Computed values

| formula | symmetry | case | functional | result | observed |
|---|---|---|---|---|---|
| SnSi4C5 | No. 160 | P_C center (site 5 of 5), 1/15 substitution | PBE | ΔE_sub 1.68 eV | - |
| InGaAlN3 | No. 8 | (010) slab, 4.9-Å-thick slab | PBE | CBM depth below vacuum 4.33 eV | - |
| InAlAsSb | No. 160 | Ge_As center, 1/7 substitution | PBEsol | a-axis length 4.267 Å; unit-cell edge length c 21.48 Å; ⟨dNN⟩ (dopant site, 4-fold coordination) 2.535 Å; per-atom volume change ΔV/V0 -0.540 % | - |
| Pt2GeSi | No. 51 | (100) slab, 7.4-Å-thick slab | PBEsol | mean nearest-neighbour distance 2.456 Å; height difference between the highest and lowest nuclei in the film 5.179 Å; minimum distance between any two atoms 2.449 Å | - |
| MgIn2Se4 | R-3m | - | PBE+D3(BJ) | effective mass of electrons 0.10 m0 | - |
| WMoSe2Te2 | No. 156 | Mo_Te⁰ center (next to 3 W), simulation box of 24 atoms | rev-vdW-DF2 | net spin magnetic moment per cell 2.001 Bohr magnetons; max. atomic spin moment ms 1.164 Bohr magnetons | - |
| ZrTiGeSi3 | C2 | (100) surface, 4.3 Å film | PBEsol | DOS near EF (about ±0.2 eV) 0.502 states/eV per atom | - |
| 3R-indium(II) selenide | - | - | HSE06 | calculated min. direct gap 1.029 eV | smallest direct gap 1.35 eV (rhombohedral) |